First-principles data

- interstitial H in amorphous Al-Sn-Zn oxide (Al:Sn:Zn = 1:2:4), charge 0, with H bonded to Zn at 1.78 Å, Zn at 1.79 Å, and 2.22 Å from the nearest O: r²SCAN (remark: a learned potential made the glass) Bader charge of H -0.18 e
- O vacancy capturing one H in amorphous In-Ge-O (In:Ge = 5:1), charge 0, with H bonded to In at 2.02 Å, In at 2.15 Å, and 2.48 Å from the nearest O: r²SCAN (remark: a learned potential made the glass) Bader charge of H -0.51 e
- Ti5Si3 (pentatitanium trisilicide) [No. 193], diffusion of interstitial H, at the highest saddle for diffusion along [001], H next to 3 Ti: r²SCAN Bader charge of H -0.78 e, Bader volume of H 7.2 Å³
- Ir (iridium) [No. 225], cleavage through a sheet of interstitial H in the (111) plane, 31.27 H per nm² or 2 per primitive cell of the plane, neutral cell, cut between atomic planes 2.22 Å apart, with H in the crystal before cleaving: r²SCAN (remark: the guests by themselves already part the crystal) Bader charge of H -0.10 e, shortest H-Ir distance 1.881 Å, expansion normal to the sheet 2.06 Å
- O vacancy capturing one H in amorphous Ga-Zn-O (Ga:Zn = 2:1), charge 0, with H bonded to Ga at 1.67 Å, Zn at 1.86 Å, and 2.43 Å from the nearest O: r²SCAN (remark: a learned potential made the glass) Bader charge of H -0.45 e